| compound | space group | case | theory | work function [eV] |
|---|---|---|---|---|
| Nd2Re3B6 | C2/c | (010) surface | r²SCAN | 3.34 |
| ScPtGe | Pnma | (201) surface | r²SCAN | 3.85 |
| Nb5Ge3B | Pnma, no. 62 | (101) facet | r²SCAN | 4.40 |
| Hf2GaGe | Pmma, no. 51 | (001) facet | r²SCAN | 4.56 |
| Al3C | R-3m, no. 166 | (10-17) facet | r²SCAN | 3.92 |
| Hf2N3H2 | R-3m, no. 166 | (0001) facet | r2SCAN+D4 | 2.05 |
| Na5Fe6O12 | P-1, no. 2 | (-114) facet | r2SCAN+U+rVV10 | 4.64 |
| W2RuN | P63/mmc, no. 194 | (0001) facet | r²SCAN | 5.48 |